| compound | space group | method | D(E) averaged from about 0.4 eV below to about 0.4 eV above E<sub>F</sub> [states/eV per atom] |
|---|---|---|---|
| Y<sub>2</sub>ZrPd<sub>9</sub> | P4/mmm | GGA-PBEsol | 0.444 |